{"compound": "tin in place of an tantalum atom in amorphous Ni50Ta50", "system": "arithmetic mean over sites", "method": "RPBE on r2SCAN geometries", "remark": "not checked against measurements; a learned potential made the glass; only 2 sites gave a value; sites were chosen for an easy hop of the host's atom", "binding energy of the solute–V_Ta pair at neighbouring sites (positive = bound) [eV]": 0.57, "energy barrier for hopping into an adjacent Ta vacancy [eV]": 0.20}
{"compound": "Bi on Ta's site in amorphous Ta50Si20N30", "system": "mean over sites", "method": "RPBE on r2SCAN geometries", "remark": "not checked against measurements; a learned potential made the glass; some hops differ from the host atom's; sites were chosen for an easy hop of the host's atom", "binding energy of the solute–V_Ta pair at neighbouring sites (positive = bound) [eV]": 1.05}
{"compound": "bismuth in place of an tantalum atom in amorphous Ta4N", "system": "arithmetic mean over sites", "method": "DFT (r2SCAN)", "remark": "not checked against measurements; a learned potential made the glass; some hops differ from the host atom's; only 2 sites gave a value; sites were chosen for an easy hop of the host's atom", "binding energy of the solute–V_Ta pair at neighbouring sites (positive = bound) [eV]": 0.66}